Calculated properties

| Crystal | Case | Theory | Remark | Impurity segregation energy at the preferred site with respect to an interstitial position in bulk Rh (negative = exothermic) [eV] |
|---|---|---|---|---|
| interfacial O at coincident Rh(111)/Ti(0001) | 1.00 nm² of interface per solute atom, supercell with 16:13 surface cells, rotation angle 13.9°, in-plane strains in Ti of 1.6% and 1.6% | RPBE | not checked against measurements; an idealized interface, with no sites tried inside the Ti; a lower structure may exist | -5.45 |